Simulation summary

1. monoclinic Sn2CdGeSeSTe2 [No. 6], superlattice with a 2 + 2 repeat: r2SCAN+rVV10 average volume per atom 27.3 A^3/atom
2. orthorhombic HfGe [No. 62]: PBEsol average volume per atom 17.8 A^3/atom